Within r²SCAN, monoclinic Ba<sub>3</sub>Sr<sub>3</sub>As<sub>2</sub>PBr<sub>3</sub> [Cm, no. 8] (+3.6% equibiaxial strain in (010)) is found to have a theoretical smallest direct gap of 1.617 eV.
HSF [P212121] was studied in optB88-vdW (remark: doubtful: it relaxed to a cell whose proportions differ from the given one's by over 8%; without LO-TO splitting), where its highest Γ-point phonon frequency equals 2436 cm⁻¹.
Within r²SCAN, scheelite yttrium orthoniobate is found to have a ΔH<sub>f</sub> of -3.52 eV per atom.
HgSn2ZnS4 [C2/m] was studied in rev-vdW-DF2 (remark: doubtful: it includes the strain energy of another functional's geometry), where its ΔH<sub>f</sub> equals -0.46 eV per atom.
La2GaCoO6 [R-3] (on the lattice of La2InGaO6) was studied in r²SCAN, where its net magnetization equals 0.40 μB/atom.
Within GGA-PBEsol, IrPdCuAl [F-43m] is found to have a room-temperature resistivity of 6.0 uOhm cm.
Within WC, wurtzite beryllium telluride (+0.75% equibiaxial strain in (11-20)) is found to have a theoretical smallest direct gap of 2.740 eV. When unstrained BeTe (F-43m) is measured, the smallest direct gap is 4.2 eV.
tetragonal AgIn<sub>2</sub>SbTe<sub>2</sub> [I-4m2, no. 119] was studied in PET-OMAD-S (machine-learned potential), where its V/N equals 33.7 Å3/atom.
Within HSE, tetragonal barium magnesium silver germanide (BaMgAgGe<sub>2</sub>) [I-4m2, no. 119] (remark: doubtful: it includes the strain energy of another functional's geometry) is found to have a ΔH<sub>f</sub> of -0.45 eV per atom.
tetragonal intermetallic Sc<sub>3</sub>CoIn<sub>2</sub> [P4/mmm, no. 123] (-2.4% equibiaxial strain in (110)) was studied in HSE, where its spin polarization near the Fermi level equals 4.79 %, its largest single-site spin moment (m<sub>max</sub>) equals 1.789 μ_B and its mean in-plane normal stress in the tension-positive convention equals -4.314 GPa.
Within GGA-PBEsol, BaZrAs2O8 [P-3] is found to have a C<sub>33</sub> of 72.92 GPa, a C<sub>44</sub> of 36.22 GPa, a Voigt-Reuss-Hill Poisson ratio ν<sub>VRH</sub> of 0.157, a longitudinal sound speed in the polycrystalline material of 3.749 km/s, a transverse elastic wave velocity in the polycrystal of 2.391 km/s and a θ<sub>D</sub> from elastic constants of 312.4 K.
Within GGA-PBEsol, SrCa2S3 [P-3m1] is found to have a C<sub>13</sub> of 38.08 GPa, a C<sub>33</sub> of 100.6 GPa, a C<sub>44</sub> of 47.32 GPa, a Voigt-Reuss-Hill Poisson ratio ν<sub>VRH</sub> of 0.228, a longitudinal sound speed in the polycrystalline material of 5.989 km/s and a transverse elastic wave velocity in the polycrystal of 3.554 km/s.